DFT results

Compound	System	Method	Smallest separation between an Mo atom of the molecule and an S atom of an inhibitor [Å]	Shortest adsorbate–surface O–Ti distance (O of the adsorbate, Ti of the surface) [Å]	Mo height of the precursor above the pristine layer's top heavy atom [Å]	Bader net charge of the adsorbate [e]
bare TiN(100)	MoO2Cl2 adsorbed on a full inhibitor layer of methanethiol (bound by MeSH → CH3S* + ½ H2; 6.2 per nm²), less one molecule per cell,, 1.78 nm² cell	r²SCAN+rVV10	2.42	1.77	-0.1	-1.39